| crystal | space group | method | mean electron effective mass [electron masses] |
|---|---|---|---|
| Hf2Sn3S4Se6 | P3m1 | TASK | 0.53 |